Computed values

## Ir3Ta/a-HfO2 interface
DFT (r2SCAN) results
remark: a learned potential made the glass; this method failed a lab check: effective work function on HfO₂
effective work function: 4.39 eV

## Mo5Ti(11-1) surface [C2/m]
DFT (r2SCAN) results
surface energy: 3.23 J/m²